First-principles data

IrOsS4 (P2/m), under 1.5 GPa by rVV10 → lattice constant a 4.945 Å, lattice constant b 3.515 Å, lattice constant c 6.179 Å, density 7.896 g/cm³, mean distance to the nearest neighbour 2.394 Å, shortest distance from Os to its first shell of neighbours 2.389 Å
high tridymite (silicon(IV) oxide), under 2 GPa by DFT-r2SCAN → lattice constant a 5.214 Å, lattice constant c 8.506 Å, density 1.992 g/cm³, mean distance to the nearest neighbour 1.596 Å, shortest distance from O to its first shell of neighbours 1.596 Å, longest distance from O to its first shell of neighbours 1.596 Å [lab value: SiO2 (high tridymite, P63/mmc) at ambient pressure: density 2.2 g/cm³ (high-temperature form); SiO2 (β-tridymite, P63/mmc) at ambient pressure: a = 5.04, c = 8.24 Å (high-temperature phase)]